| formula | space group | method | remark | enthalpy of formation [eV per atom] |
|---|---|---|---|---|
| monoclinic Sr₅BiPO₂ | Cm, no. 8 | PBEsol+D3(BJ) | doubtful: it includes the strain energy of another functional's geometry | -1.92 |
| trigonal BaIrPtO₆ | P312, no. 149 | DFT (PBEsol) | doubtful | -1.21 |